Simulation summary

At the DFT-PBEsol level, BaAl2O4 (P6322) (+1.2% uniaxial strain along [0001]) (remark: doubtful) shows a hole effective mass (harmonic mean over directions) of 2.028 m0.
At the BLYP+D3(BJ) level, orthorhombic Cd4SSe3 (#25) shows a hole effective mass (harmonic mean over directions) of 0.207 m0, a GH of 11.10 GPa, a Young's modulus (Voigt–Reuss–Hill average) of 31.29 GPa, a Poisson's ratio νH in the Hill approximation of 0.409 and an isotropic aggregate VP of 3.638 km s⁻¹.
According to DFT-PBEsol, orthorhombic InWN3 (#26) has a hole effective mass (harmonic mean over directions) of 0.645 m0 and a median photon energy hν for optical transitions of 3.655 eV.
At the rSCAN level, InAsS3Se (P1) shows a hole effective mass (harmonic mean over directions) of 0.955 m0.
According to DFT-r2SCAN, rhombohedral Mg4CdS3Se2 (#160) has a hole effective mass (harmonic mean over directions) of 0.565 m0.
At the DFT-r2SCAN level, foordite (SnNb2O6) (uniaxial strain ∥ [100]: -3.6%) shows a hole effective mass (harmonic mean over directions) of 0.875 m0, a total energy per atom referenced to zero strain of 8.126 meV atom⁻¹ and a stress along the uniaxial loading direction (positive for tension) of -5.315 GPa.
According to DFT-PBEsol, tetragonal BaLa2Nb2O9 (#139) (uniaxial strain ∥ [100]: -0.5%) (remark: doubtful) has a hole effective mass (harmonic mean over directions) of 1.676 m0.
According to DFT (LDA), monoclinic C26H10F4S4 (#14) (remark: doubtful) has a hole effective mass (harmonic mean over directions) of 4.892 m0.
According to rVV10, triclinic C12H10Cl2CdN2O4 (#2) (remark: doubtful) has a hole effective mass (harmonic mean over directions) of 1.993 m0.
According to DFT-r2SCAN, LiC2N3 (Cmcm) (remark: doubtful) has a hole effective mass (harmonic mean over directions) of 2.485 m0.
At the DFT-r2SCAN level, hexagonal CaHgPH (#186) shows a hole effective mass (harmonic mean over directions) of 0.423 m0.
According to r2SCAN+D3(BJ), rhombohedral Lu2Te3 (#166) has a hole effective mass (harmonic mean over directions) of 0.436 m0 and a median photon energy hν for optical transitions of 4.294 eV.
According to DFT (LDA), triclinic C4H8N3O4P (#1) (P = 1.5 GPa) (remark: doubtful) has a hole effective mass (harmonic mean over directions) of 3.889 m0.
According to DFT-r2SCAN, monoclinic SrSn5Te6 (#12) has a hole effective mass (harmonic mean over directions) of 0.101 m0.
At the HSE06+D3 level, triclinic C10H12P2O4 (#2) (remark: doubtful) shows a hole effective mass (harmonic mean over directions) of 2.447 m0.
According to mBJ, rhombohedral SrB2PtO6 (#148) (-1.2% (0001) biaxial strain) has a hole effective mass (harmonic mean over directions) of 2.901 m0.